In4NP2As in P-4m2 was studied in GGA-PBEsol, where its Voigt–Reuss–Hill shear modulus equals 30.91 GPa, its isotropic Young's modulus in the Voigt–Reuss–Hill (VRH) scheme equals 81.42 GPa, its single-crystal elastic constant C11 equals 123.2 GPa, its single-crystal elastic constant C12 equals 43.76 GPa, its single-crystal elastic constant C13 equals 60.00 GPa and its single-crystal elastic constant C33 equals 94.95 GPa.